First-principles data

According to PET-MAD-S 1.6 (machine-learned potential), tetragonal Ca3Sr4 [#139] (remark: doubtful: it relaxed to a cell whose proportions differ from the given one's by over 8%) has an elastic constant C44 of 15.55 GPa and a Poisson's ratio (Hill average) of 0.277.
At the SevenNet-l3i5 (machine-learned potential) level, NbCo2Ni [R-3m] shows an elastic constant C44 of 48.62 GPa, a Poisson's ratio (Hill average) of 0.381, a longitudinal speed of sound in a polycrystal of 5.512 km/s, a transverse speed of sound in a polycrystal of 2.421 km/s and an elastic Debye temperature of 354.3 K.